Computed values

When MgIrB (P-6m2) is calculated with r²SCAN, the average QTAIM charge of Mg is 1.64 e, the average QTAIM charge of Ir is -1.87 e and the average QTAIM charge of B is 0.23 e.
When tetragonal GaIr<sub>4</sub>Zr<sub>2</sub>Si<sub>3</sub> (P-4m2, No. 115) is calculated with r²SCAN, the density of states at the Fermi energy is 0.50 per eV per atom.
We ran r²SCAN on hexagonal Ga<sub>2</sub>RuSc<sub>6</sub> (P-62m, No. 189) and found that its magnetic moment is 0.05 Bohr magnetons per atom.
When tetragonal Al<sub>2</sub>TeSe<sub>2</sub> (I4<sub>1</sub>md, No. 109) is calculated with r2SCAN+rVV10, the splitting of the top two valence bands is 0.00 eV.
When orthorhombic Cu<sub>3</sub>BiS<sub>4</sub> (Pmn2<sub>1</sub>, No. 31) is calculated with r²SCAN, the V<sub>zz</sub> at the Bi nucleus is 2.06 ×10²¹ V/m², the asymmetry parameter η of the Bi EFG tensor is 0.66, the absolute value of eQV_zz/h at the bismuth nucleus is 21.0 MHz and the highest-frequency Bi NQR line is 3.38 MHz.
When triclinic BiMnO<sub>5</sub>P (P-1, No. 2) is calculated with r2SCAN+U, the V<sub>zz</sub> at the Bi nucleus is -79.7 ×10²¹ V/m², the asymmetry parameter η of the Bi EFG tensor is 0.40, the absolute value of eQV_zz/h at the bismuth nucleus is 814 MHz, the highest-frequency Bi NQR line is 134 MHz, the V<sub>zz</sub> at the Mn nucleus is 3.35 ×10²¹ V/m² and the asymmetry parameter η of the Mn EFG tensor is 0.29.
We ran r²SCAN on monoclinic Ni<sub>4</sub>La<sub>3</sub>Si<sub>2</sub> (C2/m, No. 12) and found that its E<sub>f</sub> is -0.58 eV/atom.
When monoclinic ZnTlLiBr<sub>4</sub> (P2<sub>1</sub>/m, No. 11) is calculated with r2SCAN+rVV10, the 6s-projected electron count per Tl site in the occupied bands is 2.0, the band center ε_6s − E<sub>VBM</sub> of occupied Tl states is -3.39 eV, the 6p-projected electron count per Tl site in the occupied bands is 0.8, the 3d-projected electron count per Zn site in the occupied bands is 10, the band center ε_3d − E<sub>VBM</sub> of occupied Zn states is -5.62 eV and the 4p-projected electron count per Br site in the occupied bands is 5.6.
We ran r²SCAN on SrZr2N3 (Immm) and found that its interband part of Im ε(ω) at a photon energy of 3 eV is 4.0 and its interband part of Im ε(ω) at a photon energy of 5 eV is 6.4.
When tetragonal InPdTi<sub>2</sub> (P4/mmm, No. 123) is calculated with r²SCAN, the E<sub>f</sub> is -0.40 eV/atom.
When tetragonal SnInMg<sub>6</sub> (P4/mmm, No. 123) is calculated with r²SCAN, the ρ × λ (worst axis) is 12.2 ×10⁻¹⁶ Ω m².
When monoclinic CaSiP<sub>2</sub> (C2/c, No. 15) is calculated with r2SCAN with spin–orbit coupling, the spin splitting ΔE<sub>VB</sub> is 0.00 meV, the spin-splitting coefficient α<sub>VB</sub> is 0.00 eV Å, the conduction-band spin splitting Δ<sub>c</sub> is 0.00 meV and the conduction-band spin-splitting constant α is 0.00 eV Å.
When trigonal Na<sub>2</sub>ZrO<sub>6</sub>H<sub>6</sub> (P-3, No. 147) is calculated with r2SCAN with spin–orbit coupling, the spin splitting ΔE<sub>VB</sub> is 0.00 meV, the spin-splitting coefficient α<sub>VB</sub> is 0.00 eV Å, the conduction-band spin splitting Δ<sub>c</sub> is 0.00 meV and the conduction-band spin-splitting constant α is 0.00 eV Å.
We ran r²SCAN on SrCu(SO4)2 (P-1) and found that its conduction-band density-of-states effective mass is 16 m_e, its conduction band effective density of states N<sub>c</sub> at room temperature is 1.5e+21 cm⁻³, its spacing of the two lowest conduction bands in the spin channel of the CBM is 4.21 eV, its hole effective mass m<sub>h</sub>* is 14 m_e, its hole DOS effective mass is 11 m_e and its 300 K effective density of valence-band states N<sub>V</sub> is 8.8e+20 cm⁻³.
When Sm2Mo2O7 (I41/a) is calculated with r2SCAN+U shifted to the HSE06 gap, the n<sub>∞</sub> is 2.40, the high-frequency relative permittivity is 5.76, the RI at 589 nm is 2.34, the long-wavelength birefringence is 0.005, the 589 nm birefringence is 0.018 and the lowest photon energy with direct absorption coefficient α<sub>dir</sub> ≥ 1 μm⁻¹ is 1.41 eV.
We ran HSE06 on cubic Mn<sub>4</sub>Zn<sub>3</sub>YO<sub>12</sub> (Im-3, No. 204) and found that its calculated VBM–CBM gap is 0.00 eV.
When tetragonal NiFe<sub>2</sub>Si (P4/mmm, No. 123) is calculated with r²SCAN, the average volume per atom is 11.2 Å³/atom.
We ran r2SCAN+rVV10 shifted to the HSE06 gap on monoclinic CrCsP<sub>2</sub>Se<sub>3</sub>S<sub>4</sub> (C2, No. 5) and found that its lowest photon energy with direct absorption coefficient α<sub>dir</sub> ≥ 1 μm⁻¹ is 2.83 eV, its calculated absorption onset relative to the band gap is 0.08 eV, its lowest photon energy with direct absorption coefficient α<sub>dir</sub> ≥ 10 μm⁻¹ is 3.22 eV, its direct absorption coefficient at 589 nm is 0.00 per μm and its ideal solar cell efficiency η (thickness L = 0.5 μm, direct absorption) is 6.4 %.
We ran r2SCAN+rVV10 on Rb2CePu2S6 (C2/m) and found that its E<sub>f</sub> is -1.98 eV/atom.
When monoclinic AgNa<sub>2</sub>P<sub>2</sub>O<sub>7</sub> (C2/c, No. 15) is calculated with r²SCAN, the mean local plus induced spin moment per Ag atom is 1 μ_B.
When tetragonal AgCu<sub>3</sub>Sr<sub>2</sub>As<sub>4</sub> (P-4m2, No. 115) is calculated with r²SCAN, the ε′(633 nm) is 3.4 and the imaginary part of the dielectric constant at a wavelength of 633 nm is 4.2.
We ran r²SCAN on monoclinic MnAg<sub>2</sub>Se<sub>3</sub> (C2/c, No. 15) and found that its ω<sub>p</sub> is 2.16 eV, its rms band velocity at the Fermi level is 3.22 ×10⁵ m/s, its electrical resistivity times electron MFP is 37.8 ×10⁻¹⁶ Ω m², its minimum plasma frequency is 1.02 eV, its maximum plasma frequency is 3.09 eV and its product of bulk resistivity and mean free path (ρ<sub>0λ</sub>) along the optimal axis is 20.9 ×10⁻¹⁶ Ω m².
When NiPdNbTe3 (P21/m) is calculated with r2SCAN+rVV10, the interband part of Im ε(ω) at a photon energy of 3 eV is 11 and the interband part of Im ε(ω) at a photon energy of 5 eV is 7.4.
We ran r²SCAN on La2MnPt6B (R-3m) and found that its Bader volume averaged over La sites is 20.4 Å3, its Bader volume averaged over Mn sites is 11.8 Å3, its Bader volume averaged over Pt sites is 21.4 Å3 and its Bader volume averaged over B sites is 5.4 Å3.